Simulation summary

At the DD-PBE0 on HSE06 geometries level, a vacancy of Hf next to a vacancy of O in monoclinic HfO2 in P21/c (charge -3, spin 1/2, on the O site with 3 Hf at a mean 2.08 Å, about C1 symmetry, nucleus: Hf with 6 O at 2.03 to 2.23 Å, with the most spin) (remark: hardly checked against measurements for such a metal; the orbital term is left out, and may be large; the isotropic part lacks core polarization) shows a ¹⁷⁷Hf Fermi contact hyperfine interaction of 259 MHz and a ¹⁷⁷Hf dipolar HFC A_dip (A∥ = A_iso + 2A_dip) of 15.2 MHz.

According to r2SCAN+rVV10, an anatase cell of 12 TiO2 units in which boron replaces 2 of the titanium atoms and 1 oxygen atom is missing (lowest in energy of the arrangements tried, cell shape and volume relaxed) (remark: this method missed its lab check; the rutile cell is partly reconstructed; the rutile cell can't hold a distortion that may lower it; these methods wrongly put other TiO2 phases below rutile) has a relative energy (rutile = 0) of 15.7 meV per formula unit.

At the optB88-vdW//r2SCAN+rVV10 level, the reaction Hacac → C5H7O2* + H* (by C-H scission; Hacac = acetylacetone (enol)) on bare Ru(0001) (1.01 nm² cell) (remark: r2SCAN+rVV10 missed its lab check on barriers) shows an activation barrier relative to the adsorbed state of 0.06 eV and an ETS relative to the separated reactants of -1.47 eV.

According to r2SCAN+rVV10, Y,Ce-codoped polar orthorhombic (Pca2_1) HfO2 with Y on 6.25% and Ce on 3.12% of the cation sites and compensating vacancies on 1.56% of the O sites (0 GPa, one Hf29Y2CeO63 quasirandom supercell, spatially uniform +P to −P switching, tetragonal pathway) (remark: not checked against measurements) has an energy barrier for polarization reversal of 66.3 meV per formula unit, a relative energy of the reversed state (initial state = 0, dopants not redistributed) of 28.6 meV per formula unit and a Ps along c (ΔP/2) of 47.5 μC cm⁻².

According to ωB97M-V//ωB97X-D3(BJ), cleavage of free SiCl(OH)3⁺ into Si(OH)3 and Cl with the charge retained on the Cl fragment (remark: not checked against measurements) has a dissociation energy at 0 K of 7.17 eV.

According to r2SCAN on r2SCAN+rVV10 geometries, the 5-cation-layer free-standing (10-10) slab of hexagonal wurtzite ZnO (P63mc) (bare surfaces) (remark: not checked against measurements) has a surface energy (mean of both faces) of 1.1 J/m², an energy above the bulk wurtzite phase (P63mc) of 234.4 meV per cation and a vacuum-level difference ΔE_vac between the two sides (absolute value) of 0.01 eV.

According to r2SCAN + Boltzmann transport with a constant relaxation time, ScRuGe in P-62m (r2SCAN structure) (remark: this method missed its lab check on Hall coefficients for a constant mean free path; the mean Hall coefficient's sign depends on the scattering that is assumed; so anisotropic that a polycrystal's value can lie far from the mean; numerically unsure, as it hardly conducts in one direction) has an ordinary low-field Hall coefficient RH for B ∥ a at 295 K (negative for electrons) of 1.97 ×10⁻¹⁰ m³/C, a low-field ordinary RH (295 K, H ∥ c) of 38.5 ×10⁻¹⁰ m³/C and a 295 K ordinary Hall coeff. (low field, avg. over directions, − for electrons, + for holes) of 14.1 ×10⁻¹⁰ m³/C.

According to r2SCAN-D4/SMD//B3LYP-D4, the aqueous cleavage of the Si-O bond of Si(OSiH3)F2-OSiH3 (a cluster model of SiO2) by HCl (3 further explicit waters, etchant at 1 mol/L, its parts already together, associative path) (remark: this method missed its lab check; the change with temperature is unreliable) has a base-10 logarithm of the per-bond Eyring rate in s⁻¹ at 80 °C and a pre-associated etchant concentration of 1 mol L⁻¹ of -3.3.